Calculated properties

With transition-state theory on r²SCAN+rVV10, we obtain for the reaction Hf(NMe2)4 → C8H23HfN4* + H* (by C-H scission; Hf(NMe2)4 = tetrakis(dimethylamido)hafnium) at a full inhibitor layer of diethyl sulfide (bound by Et2S → C2H5S* + C2H5*; 2.5 per nm²), less one molecule per cell, on bare (0001) face of ruthenium (1.57 nm² cell, gas at 10 Pa) (remark: not checked against measurements; the inhibitors move aside, over an unknown barrier; with estimated vibrations) an Arrhenius Ea of the reaction from the adsorbed state at 250 °C of 0.56 eV, a log10 of the prefactor of the reaction from the adsorbed state in s⁻¹ at 250 °C of 8.6, a log10[k(250 °C)/s⁻¹] for the adsorbed precursor state reacting of 3.2 and a log10 of the reactive sticking coefficient at 250 °C of -4.8.
With transition-state theory on ωB97M-V//r²SCAN+rVV10, we obtain for the reaction [C4H10O3Si]H* + HfCp(NMe2)3 → [C4H10O3Si]Hf(C5H5)(NMe2)2* + HNMe2 (HfCp(NMe2)3 = (cyclopentadienyl)tris(dimethylamido)hafnium) at a full inhibitor layer of butyltrihydroxysilane (bound by Si(nBu)(OH)3 + OH* → SiC4H11O3* + H2O; 4.2 per nm²) on amorphous HfO2 with 6.7 OH per nm² (1.19 nm² cell, gas at 10 Pa) (remark: not checked against measurements; from a constrained structure, not a true saddle; one patch of a glass that a learned potential made; the reference layer relaxed to a lower form; with estimated vibrations) an Arrhenius Ea of the reaction from the adsorbed state at 250 °C of 0.42 eV, a log10[k(250 °C)/s⁻¹] for the adsorbed precursor state reacting of 4.0 and a log10 of the reactive sticking coefficient at 250 °C of -6.9.
Calculations on the reaction O-H* + Ru(EtCp)2 → O-Ru(EtCp)* + EtCpH (Ru(EtCp)2 = bis(ethylcyclopentadienyl)ruthenium) at a full inhibitor layer of trimethoxy(propyl)silane (bound by Si(nPr)(OMe)3 + H* → SiC5H13O2* + CH4O; 2.8 per nm²), less one molecule per cell, on a-SiO₂ (4.1 OH/nm²) (1.45 nm² cell, gas at 10 Pa) with transition-state theory on ωB97M-V//r²SCAN+rVV10 (remark: not checked against measurements; one patch of a glass that a learned potential made; the slab has a lower form; with estimated vibrations) yield an Arrhenius Ea of the reaction from the adsorbed state at 250 °C of 2.60 eV, a log10[k(250 °C)/s⁻¹] for the adsorbed precursor state reacting of -14.0, a log10 of the reverse rate constant in s⁻¹ at 250 °C of 4.7, an Arrhenius-form activation energy for release of the gaseous product from the surface at 250 °C of 1.13 eV, a decadic logarithm of the rate constant for release of the gaseous product from the surface in s⁻¹ at 250 °C of 6.9 and a log10 of the reactive sticking coefficient at 250 °C of -24.4.
With transition-state theory on ωB97M-V//r²SCAN+rVV10, we obtain for the reaction [C4H9O3P]H* + Ru(EtCp)2 → [C4H9O3P]Ru(EtCp)* + EtCpH (Ru(EtCp)2 = bis(ethylcyclopentadienyl)ruthenium) at a full inhibitor layer of butylphosphonic acid (bound by BuPO3H2 + OH* → PC4H10O3* + H2O; 5.4 per nm²) on a-Al₂O₃ (7.2 OH/nm²) (1.11 nm² cell, gas at 10 Pa) (remark: not checked against measurements; an unconfirmed saddle; one patch of a glass that a learned potential made; the reference layer relaxed to a lower form; the slab has a lower form; with estimated vibrations) an Arrhenius Ea of the reaction from the adsorbed state at 250 °C of 3.79 eV, a log10[k(250 °C)/s⁻¹] for the adsorbed precursor state reacting of -24.6, a log10 of the reverse rate constant in s⁻¹ at 250 °C of 6.2 and a log10 of the reactive sticking coefficient at 250 °C of -35.7.
With transition-state theory on HSE06-D3(BJ)//r²SCAN+rVV10, we obtain for the reaction triazole → C2H2N3* + H* (by N-H scission, opening one of the surface's Si-N bonds; triazole = 1,2,4-triazole) on a-Si₃N₄ slab terminated by NH₂ (4.3 nm⁻²) and NH (4.3 nm⁻²) (1.16 nm² cell, gas at 10 Pa) (remark: r2SCAN+rVV10 missed its lab check on sticking probabilities; a lower path may exist; an unconfirmed saddle; its edge-sharing tetrahedra may be unusually reactive; one patch of a glass that a learned potential made; the slab has a lower form; with estimated vibrations) an Arrhenius Ea of the reaction from the adsorbed state at 250 °C of 0.90 eV, a log10[k(250 °C)/s⁻¹] for the adsorbed precursor state reacting of 3.7, a log10 of the reverse rate constant in s⁻¹ at 250 °C of 6.1 and a log10 of the site-normalised forward rate (s⁻¹) at 250 °C, reverse step neglected of 0.8.
With transition-state theory on rev-vdW-DF2//r²SCAN+rVV10, we obtain for the reaction H2 → H* + H* on bare (100) face of copper (1.01 nm² cell, gas at 10 Pa) (remark: r2SCAN+rVV10 missed its lab check on barriers) an Arrhenius Ea of the reaction from the adsorbed state at 250 °C of 0.28 eV, a log10[k(250 °C)/s⁻¹] for the adsorbed precursor state reacting of 9.3, a log10 of the reverse rate constant in s⁻¹ at 250 °C of 5.3 and a log10 of the reactive sticking coefficient at 250 °C of -6.0.
With transition-state theory on rev-vdW-DF2//r²SCAN+rVV10, we obtain for the reaction O-H* + HfCl4 → O-HfCl3* + HCl at a full inhibitor layer of butanethiol (bound by BuSH + OH* → C4H9S* + H2O; 3.0 per nm²) on hydroxylated monoclinic ZrO₂ (-111) surface with a bridging OH density of 4.5 nm⁻² (1.33 nm² cell, gas at 10 Pa) (remark: not checked against measurements; from a constrained structure, not a true saddle; the products lie above the transition state; with estimated vibrations) an Arrhenius Ea of the reaction from the adsorbed state at 250 °C of 1.11 eV, a log10[k(250 °C)/s⁻¹] for the adsorbed precursor state reacting of 2.4 and a log10 of the reactive sticking coefficient at 250 °C of 0.0.
Calculations on the reaction O-H* + HfCl4 → O-HfCl3* + HCl at a full inhibitor layer of acetylacetone (enol) (bound by Hacac + OH* → C5H7O2* + H2O; 2.0 per nm²) on a-TiO₂ (4.1 OH/nm²) (1.46 nm² cell, gas at 10 Pa) with transition-state theory on ωB97M-V//r²SCAN+rVV10 (remark: not checked against measurements; one patch of a glass that a learned potential made; with estimated vibrations) yield an Arrhenius Ea of the reaction from the adsorbed state at 250 °C of 0.86 eV, a log10[k(250 °C)/s⁻¹] for the adsorbed precursor state reacting of 4.8, a log10 of the reverse rate constant in s⁻¹ at 250 °C of 8.5, an Arrhenius-form activation energy for release of the gaseous product from the surface at 250 °C of 0.38 eV, a decadic logarithm of the rate constant for release of the gaseous product from the surface in s⁻¹ at 250 °C of 12.1 and a log10 of the reactive sticking coefficient at 250 °C of 0.0.
With transition-state theory on rev-vdW-DF2//r²SCAN+rVV10, we obtain for the reaction MoCl5 → MoCl4* + Cl* at a full inhibitor layer of CF3COOH (bound by CF3COOH → C2OF3* + O* + ½ H2; 3.9 per nm²) on bare Mo(110) (1.54 nm² cell, gas at 10 Pa) (remark: not checked against measurements; from a constrained structure, not a true saddle; the inhibitors move aside, over an unknown barrier; with estimated vibrations) an Arrhenius Ea of the reaction from the adsorbed state at 400 °C of 0.30 eV, a log10[k(400 °C)/s⁻¹] for the adsorbed precursor state reacting of 9.7 and a log10 of the site-normalised forward rate (s⁻¹) at 400 °C, reverse step neglected of 0.1.
With transition-state theory on r²SCAN+rVV10, we obtain for the reaction MoCp2H2 → C10H11Mo* + H* (by C-H scission; MoCp2H2 = bis(cyclopentadienyl)dihydridomolybdenum) at a full inhibitor layer of bis(dimethylamino)dimethylsilane (bound by SiMe2(NMe2)2 → SiC4H12N* + C2H6N*; 1.3 per nm²) on bare (110) face of tungsten (1.48 nm² cell, gas at 10 Pa) (remark: not checked against measurements; an unconfirmed saddle; other bonds change too; the inhibitors move aside, over an unknown barrier; the top may be a constrained point on the way into the layer; with estimated vibrations) an Arrhenius Ea of the reaction from the adsorbed state at 250 °C of 0.72 eV, a log10 of the prefactor of the reaction from the adsorbed state in s⁻¹ at 250 °C of 12.0, a log10[k(250 °C)/s⁻¹] for the adsorbed precursor state reacting of 5.0, a log10 of the reverse rate constant in s⁻¹ at 250 °C of 3.2 and a log10 of the reactive sticking coefficient at 250 °C of -6.4.
Calculations on the reaction Ru(EtCp)(dmpd) → Ru(EtCp)* + dmpd* (Ru(EtCp)(dmpd) = (2,4-dimethylpentadienyl)(ethylcyclopentadienyl)ruthenium) on bare (100) face of TiN (1.16 nm² cell, gas at 10 Pa) with transition-state theory on optB88-vdW//r²SCAN+rVV10 (remark: r2SCAN+rVV10 missed its lab check on sticking probabilities; a higher saddle may lie on the way; crowded by its periodic images) yield an Arrhenius Ea of the reaction from the adsorbed state at 250 °C of 1.15 eV, a log10[k(250 °C)/s⁻¹] for the adsorbed precursor state reacting of 1.5, a log10 of the reverse rate constant in s⁻¹ at 250 °C of 1.3 and a log10 of the site-normalised forward rate (s⁻¹) at 250 °C, reverse step neglected of -1.6.
With transition-state theory on r²SCAN+rVV10, we obtain for the reaction EtOH → OEt* + H* (by O-H scission; EtOH = ethanol) on clean TiSi₂(001) with the C54 structure (1.57 nm² cell, gas at 10 Pa) (remark: this method missed its lab check on sticking probabilities; the slab has a lower form) an Arrhenius Ea of the reaction from the adsorbed state at 250 °C of 0.37 eV, a log10 of the prefactor of the reaction from the adsorbed state in s⁻¹ at 250 °C of 12.9, a log10[k(250 °C)/s⁻¹] for the adsorbed precursor state reacting of 9.3 and a log10 of the reactive sticking coefficient at 250 °C of 0.0.
With transition-state theory on HSE06-D3(BJ)//r²SCAN+rVV10, we obtain for the reaction AsH3 → AsH2* + H* (with the H going to the surface's N or O, opening one of the surface's Si-N bonds) on amorphous Si2N2O with 1.7 NH2, 3.4 OH and 3.4 NH per nm² (1.18 nm² cell, gas at 10 Pa) (remark: r2SCAN+rVV10 missed its lab check on sticking probabilities; its edge-sharing tetrahedra may be unusually reactive; one patch of a glass that a learned potential made; the slab has a lower form) an Arrhenius Ea of the reaction from the adsorbed state at 250 °C of 1.80 eV, a log10[k(250 °C)/s⁻¹] for the adsorbed precursor state reacting of -5.9, a log10 of the reverse rate constant in s⁻¹ at 250 °C of -2.8 and a log10 of the site-normalised forward rate (s⁻¹) at 250 °C, reverse step neglected of -13.5.
Calculations on the reaction O-H* + Ru(chd)(CO)3 → O-Ru(CO)3(chd·H)* (Ru(chd)(CO)3 = tricarbonyl(1,3-cyclohexadiene)ruthenium) on amorphous Ta2O5 with 4.7 OH per nm² (1.27 nm² cell, gas at 10 Pa) with transition-state theory on ωB97M-V//r²SCAN+rVV10 (remark: r2SCAN+rVV10 missed its lab check on sticking probabilities; one patch of a glass that a learned potential made; the slab has a lower form; with estimated vibrations) yield an Arrhenius Ea of the reaction from the adsorbed state at 250 °C of 1.31 eV, a log10[k(250 °C)/s⁻¹] for the adsorbed precursor state reacting of -1.0 and a log10 of the site-normalised forward rate (s⁻¹) at 250 °C, reverse step neglected of -5.2.
Calculations on the reaction N-H* + MoO2(acac)2 → N-MoO(OH)(acac)2* (MoO2(acac)2 = bis(acetylacetonato)dioxomolybdenum) on NH₂/NH₃-terminated AlN(0001), with NH₂ on 3/4 and NH₃ on 1/4 of the topmost Al atoms (1.00 nm² cell, gas at 10 Pa) with transition-state theory on optB88-vdW//r²SCAN+rVV10 (remark: r2SCAN+rVV10 missed its lab check on sticking probabilities; a higher saddle may lie on the way; crowded by its periodic images; other bonds change too; the polar slab has an unscreened field; with estimated vibrations) yield an Arrhenius Ea of the reaction from the adsorbed state at 250 °C of 1.27 eV, a log10[k(250 °C)/s⁻¹] for the adsorbed precursor state reacting of -1.2, a log10 of the reverse rate constant in s⁻¹ at 250 °C of 4.7 and a log10 of the site-normalised forward rate (s⁻¹) at 250 °C, reverse step neglected of -5.4.
Calculations on the reaction O-H* + Hf(NMe2)4 → O-Hf(NMe2)3* + HNMe2 (Hf(NMe2)4 = tetrakis(dimethylamido)hafnium) at a full inhibitor layer of (dimethylamino)trimethylsilane (bound by SiMe3(NMe2) + H* → SiC3H9* + C2H7N; 3.4 per nm²) on a-InGaZnO₄ (6.9 OH/nm²) (1.16 nm² cell, gas at 10 Pa) with transition-state theory on HSE06-D3(BJ)//r²SCAN+rVV10 (remark: not checked against measurements; a surface atom is drawn up, over an unknown barrier; an unconfirmed saddle; one patch of a glass that a learned potential made; the slab has a lower form; with estimated vibrations) yield an Arrhenius Ea of the reaction from the adsorbed state at 250 °C of 2.63 eV, a log10[k(250 °C)/s⁻¹] for the adsorbed precursor state reacting of -15.7, a log10 of the reverse rate constant in s⁻¹ at 250 °C of 3.8 and a log10 of the reactive sticking coefficient at 250 °C of -29.4.